Compound; Symmetry; Theory; Result
A15 vanadium-gallium; Pm-3n; r²SCAN; "PDOS(EF) of vanadium 3d orbitals per eV per atom of V 0.97; PDOS(EF) of gallium 4s orbitals per eV per atom of Ga 0.018; PDOS(EF) of gallium 4p orbitals per eV per atom of Ga 0.24"
Pt2SnGe2; C2/m; r²SCAN; "second-order elastic constant C44 79.9 GPa; second-order elastic constant C55 55.6 GPa; second-order elastic constant C66 30.1 GPa; second-order elastic constant C15 -17.3 GPa; second-order elastic constant C25 11.9 GPa; second-order elastic constant C35 -26.5 GPa"
C20H16Cl2N4O8Pt; P-1; r2SCAN+rVV10; "hole effective mass at 10° from the b axis 1.8 m₀; hole effective mass mh* at 4° from the (001) normal 2.7 m₀; effective hole mass along a direction tilted 10° from the normal to the b–c plane 12 m₀"
SrMo2(PO4)3; P-1; HSE; max. abs. magnetic moment per Mo atom (within atomic spheres) 1.75 μB
YBrF2; R-3m; HSE; "computed Eg^dir 6.19 eV; computed energy gap including spin-orbit interaction 6.00 eV; computed Eg^dir (with SOC) 6.00 eV"
ordered K0.5Na0.5MgCl3; C2/c; r2SCAN+rVV10 shifted to the HSE06 gap; "photon energy at which the direct absorption coefficient reaches 1 μm⁻¹ 6.38 eV; computed absorption onset relative to the band gap 0.32 eV; photon energy at which the direct absorption coefficient reaches 10 μm⁻¹ 7.37 eV; α_direct at λ = 589 nm 0.00 per μm; ideal PCE at 0.5 μm absorber thickness (direct transitions only) 0.0 %"
BiCuP2Se6; R-3; r2SCAN+rVV10; "shear modulus of elasticity 14.6 GPa; Young's modulus E 37.2 GPa; ν 0.28; ρ_calc 5.33 g/cm3; B 22.9 GPa; AU 3.1"
NiPd8Pt2; C2/m; r²SCAN; volume per atom 14.7 Å³/atom